dielectric-dependent r2SCAN hybrid on r2SCAN geometries gives the N vacancy at the threading screw dislocation (TSD) with b = c in AlN (aluminum nitride) (P6₃mc, no. 186) (pure screw, b = [0001] along its own line, minimum-energy core found, single defect in a cell 10.0 Å long along the line) (remark: the same calculation in r2SCAN missed its lab check in Si) a binding energy to the dislocation (positive if they attract, charge +1) of 3.71 eV.
optB86b-vdW gives a bilayer of α-In2Se3-type In2S3 (fourfold side down) sliding from AbBcA BcCaB to AbBcA CaAbC stacking (site order: bottom to top, uppercase = anion) (remark: not checked against measurements; rough, as the gap is nearly or fully closed; a layer's own planes slip at some shifts, so it may keep its form only by symmetry; sensitive to the choice of valence shells) an interlayer binding energy (in AbBcA BcCaB stacking) of 19.76 meV/Å² and a peak interlayer shear stress (out of AbBcA BcCaB stacking) of 400 MPa.